monoclinic K2BaHfO4 (potassium barium hafnium oxide) in P2/c; r²SCAN; net magnetization: 0.0 μB per atom